{"formula": "Hg₂RhS₆V₂", "sg": "C2/m, No. 12", "xc": "r2SCAN+rVV10", "site moments (Rh) [μB]": -0.04, "site moments (V) [μB]": 0.95}